Simulation summary

## initially bare Cu(100), after adsorbing 7.9 I per nm², 1.01 nm² cell
r²SCAN+rVV10 results
remark: a rebuilt layer, which a real surface needn't reach; from a provisional projection
mean Cu–Cu back-bond ICOHP before modification (intact bonds, lifted surface Cu bonded to 3 added I): -1.09 eV
average ICOHP of the intact back bonds to Cu after modification, for a lifted surface Cu atom bonded to 3 added I: -0.81 eV

## the reaction Ru(PhEt)(chd)(g) + 1/9 (CH3)3CNH2(g) → Ru(s) + 43/9 CH3CCH(g) + 1/9 HCN(g), PhEt: ethylbenzene, chd: 1,3-cyclohexadiene
RPBE//rev-vdW-DF2 results
remark: this method missed its lab check, putting depositions too far uphill
electronic energy of reaction: 6.85 eV
reaction free energy at 200 °C with each gas at 1 bar: 2.83 eV
reaction free energy at 300 °C with each gas at 1 bar: 2.08 eV
reaction free energy at 400 °C with each gas at 1 bar: 1.34 eV

## neutral S atom interacting with a neutral As atom in vacuum, lowest electronic state found, relative to the separate atoms
scalar-relativistic Hartree-Fock results
remark: not checked against measurements
E_int at R = 1.8 Å: -0.434 eV
E_int at R = 2 Å: -1.329 eV

## sphalerite TeZn, Zn-site Ag, with the pure elements as reservoirs
HSE results
remark: not checked against measurements
defect formation energy with EF halfway between the VBM and CBM: 0.87 eV
most stable charge state with the Fermi level at midgap: -1 e
E_form at the VBM (q = 0): 1.76 eV
E_form at the VBM (q = -1): 2.03 eV

## Al_Ti in the Ti3AlC(001)/a-HfO2/Ti3AlC(001) stack, in the electrode's outer plane at interface 1, at a site bonded to 4 Al + 1 C + 1 O, 7.2×10¹³ per cm²
HSE results
remark: one site in one model; run without spin; a hybrid's energy for a metal is a doubtful reference; not checked against measurements
defect formation energy, Fermi level at that of the electrode, fcc Al and hcp Ti references: 0.82 eV

## O vacancy in the vicinity of the a-InGa3Zn2O8/a-Al2O3 interface, 0.4 Å into the amorphous Al2O3 from interface 2, total charge +1, reaction: H in the O vacancy → the vacancy + H on a nearby anion
HSE results
remark: one path at one site in one model; the products have a lower arrangement; not checked against measurements
energy of the transition state relative to the final state: 0.37 eV
reaction energy: 1.41 eV

## single Zn atom on free-standing graphene with a six-atom vacancy (one ring removed) whose 6 edge atoms are substituted by O
RPBE on r²SCAN+rVV10 geometries results
remark: not checked against measurements
through-plane migration barrier across the sheet from the landing site: 0.84 eV

## cubic diamond (C), vacancy, net spin 1 μB at charge +1 and 0 μB at charge 0
HSE results
remark: the spin is unsure; may be a broken-symmetry spin state
(+/0) thermodynamic transition level above the valence band edge: 0.77 eV
(+/0) thermodynamic transition level below the conduction band edge: 4.53 eV

## oxygen vacancy in amorphous mixed In–Zn oxide, metal ratio In:Zn = 2:1, Fermi level at the conduction band minimum, against ½O2
DD-PBE0 results
remark: a learned potential made the glass; not checked against measurements
formation energy standard deviation among defect sites, charge +2: 0.48 eV

## GaEt3 adsorbed on fluorinated monoclinic HfO2(-111), with 18.3 F per nm², coverage 0.76 per nm², intact
HSE06-D3//r²SCAN+rVV10 results
remark: not checked against measurements; the surface is metastable, as it has a lower form
adsorption energy (negative if bound): -0.87 eV

## hydroxylated α-Al2O3(0001), with 15.3 bridging OH per nm², C atom (in C10H24MoN3; bonded to 3 H and C; one of 6 alike) of the adsorbed product of the step O-H* + Mo(NtBu)2(NMe2)2 → O-Mo(NtBu)2(NMe2)* + HNMe2, coverage 0.73 per nm²
r²SCAN ΔSCF on r²SCAN+rVV10 geometries results
remark: its lab check passed, but had no case like this; the product may have lower forms
carbon 1s ionisation energy referred to the adsorbate-free surface's vacuum level after calibration against a single measured line: 289.29 eV

## zinc blende InP, Li at an interstitial site, charge +1, no free-carrier scattering, 1e20 defects/cm³
PBEsol (partly with r²SCAN force constants) + T-matrix and Boltzmann transport results
remark: the same calculation in r2SCAN missed its lab check on dopants that give free carriers; the defect's scattering is probably a little low
phonon thermal conductivity kph at 300 K for a Casimir length of 20 nm: 3.78 W/m-K
phonon thermal conductivity kph at 300 K for a Casimir length of 100 nm: 8.89 W/m-K
phonon thermal conductivity kph at 300 K for a Casimir length of 1000 nm: 20.4 W/m-K

## otherwise clean GaAs(111)B-2×2, reaction CH3* → CH3(g) (desorption of a radical) at a surface As adatom, a neighbouring As bears nothing, 1.66 nm² cell
RPBE//r²SCAN+rVV10 results
remark: not checked against measurements
E_des: 0.66 eV

## P6_3mc ZnO, stress-free
r²SCAN+rVV10 results
ε⊥^S (static, E ⊥ c): 8.72
clamped static relative permittivity along the c axis: 9.52

## reaction Cu(P(CH3)3)(Cp)* + H* → Cu(P(CH3)3)* + CpH* on Al-terminated θ-CuAl2(001)
optB88-vdW//rev-vdW-DF2 results
remark: this method puts whole depositions too far uphill
reaction energy for separately adsorbed reactants and products: -1.19 eV

## one V atom on unsupported monolayer h-BN with one missing N atom
rev-vdW-DF2 on r²SCAN+rVV10 geometries results
remark: the same calculation in r2SCAN+rVV10 missed its lab check; a lower state that displaces an atom of the sheet isn't counted
binding energy at the global-minimum site with respect to the free atom, positive if bound: 2.84 eV
relative energy of the deepest site (zero: adatom on pristine sheet): -2.07 eV

## outward hopping of C at the Si termination of PtSi(011), axes b < a < c, 1.3 C atoms/nm², from its most stable site up to 2.37 Å deep to that on the surface
r²SCAN+rVV10 + harmonic transition-state theory on rescaled rev-vdW-DF2 geometries and vibrations results
remark: not checked against measurements; a host atom moved far off its site; the saddle leads to a state with a displaced host atom
log10 of the rate coefficient in 1/s at 200 °C: 7.3
log10 of the rate coefficient in 1/s at 300 °C: 8.3
log10 of the rate coefficient in 1/s at 400 °C: 9.0

## (Bi, F) co-doped anatase TiO2 (1 Bi_Ti + 1 F_O in 8 f.u.), lowest arrangement found, stress-free, space group Cm
r²SCAN+rVV10 results
remark: not checked against measurements
min(a, b, c): 3.774 Å
middle value of the three lattice constants: 3.799 Å
maximum lattice parameter: 10.235 Å
formula unit volume Vfu: 36.69 Å^3
maximum displacement d_max from ideal sites: 0.79 Å

## wurtzite GaN with Yb on 33.3% of the cation sites, stress-free, one quasi-random Ga32Yb16N48 cell
r²SCAN+rVV10 results
remark: not checked against measurements
squared thickness-mode coupling factor k_t²: 11.6 %

## CCH2CH2CH(O)CHC* + O* → CCHCH2CH(O)CHC* + OH* on W(110)
harmonic transition-state theory on rev-vdW-DF2 results
remark: this method missed its lab check on barriers
log10 of the forward rate coefficient in s⁻¹ per surface site at 200 °C, for unit coverages of the reactants: -1.4
log10 of the forward rate coefficient in s⁻¹ per surface site at 300 °C, for unit coverages of the reactants: 1.1
log10 of the forward rate coefficient in s⁻¹ per surface site at 400 °C, for unit coverages of the reactants: 2.9
log₁₀(k_−1/s⁻¹), reverse step, per site with θ = 1 for each reacting adsorbate, T = 300 °C: 9.7

## MoOCl4* → MoCl4* + O* on Si-terminated tetragonal MoSi2(112) with 12.1 O/nm² preadsorbed, 1.24 nm² cell
harmonic transition-state theory on r²SCAN+rVV10//rev-vdW-DF2 results
remark: the same calculation in rev-vdW-DF2 missed its lab check on clean surfaces' barriers; the surface itself rearranges; an adsorbed state may be short-lived; it may split as it lands; the layer has a lower arrangement that the search missed; the barrier may be too high, as the path starts above the reactants' lowest state; may include a further rebuilding of the surface; may be too fast, as any rise to the separated fragments isn't counted
log10(k1/s⁻¹), forward step, T = 200 °C: -12.8
log10(k1/s⁻¹), forward step, T = 300 °C: -8.1
log10(k1/s⁻¹), forward step, T = 400 °C: -4.8

## wurtzite AlN in P63mc, As on Al's site, charge +1, spin 1/2, about Cs symmetry, nucleus: Al with 4 N at 1.87 to 1.89 Å, 1.88 Å from the atom with the most spin, mean of 2 alike
PBEsol on HSE06 geometries results
remark: this charge is never the stable one; the isotropic part lacks core polarization
a_iso(²⁷Al): -3.42 MHz
axial part b of the aluminum-27 hyperfine interaction (A∥ = A_iso + 2b): 0.79 MHz

## Rh_4/RuAl(110) (clean surface), lowest heaped or upright form
GGA-PBEsol results
d_min(Rh-Rh) in the cluster: 2.44 Å
shortest bond length to surface Ru: 2.37 Å
total Bader charge of the cluster: -1.49 e
net Hirshfeld spin moment of the cluster: 0.0 Bohr magnetons
metal–support adhesion energy of the whole cluster, with the free cluster held in its adsorbed shape (positive if bound): 10.84 eV

## gaseous GeF(NH2), name: amidofluorogermanium
PBE0-D3(BJ)//ωB97X-D3(BJ) results
remark: not checked against measurements
IP_vert: 10.29 eV
IE_ad: 9.58 eV
adiabatic electron affinity (AEA): 0.19 eV
vertical detachment energy of the anion: 0.89 eV